First-principles data

| Crystal | Theory | Remark | Result |
|---|---|---|---|
| amorphous zirconium aluminum scandium oxide (Al/(Zr+Al+Sc) = 0.23, Sc/(Zr+Al+Sc) = 0.23) | r2SCAN+rVV10 | a learned potential made the glass | cv (harmonic, 100 K) 0.188 kJ/(kg K); cv (harmonic, 150 K) 0.311 kJ/(kg K); cv (harmonic, 200 K) 0.409 kJ/(kg K); cv (harmonic, 250 K) 0.483 kJ/(kg K); cv (harmonic, 300 K) 0.537 kJ/(kg K); cv (harmonic, 400 K) 0.607 kJ/(kg K) |
| a-Al-Y-O (cation ratio Al:Y = 53:47) | r2SCAN+rVV10 | a learned potential made the glass | cv (harmonic, 100 K) 0.205 kJ/(kg K); cv (harmonic, 150 K) 0.327 kJ/(kg K); cv (harmonic, 200 K) 0.425 kJ/(kg K); cv (harmonic, 250 K) 0.501 kJ/(kg K); cv (harmonic, 300 K) 0.558 kJ/(kg K); cv (harmonic, 400 K) 0.634 kJ/(kg K) |
| a-Co₂Fe₂B | DFT-r2SCAN | a learned potential made the glass | cv (harmonic, 500 K) 0.489 kJ/(kg K); cv (harmonic, 600 K) 0.498 kJ/(kg K) |
| a-S-Se-Ge-Si (33 at.% Se, 25 at.% Ge and 8 at.% Si, balance S) | r2SCAN+rVV10 | a learned potential made the glass | cv (harmonic, 500 K) 0.417 kJ/(kg K); cv (harmonic, 600 K) 0.422 kJ/(kg K) |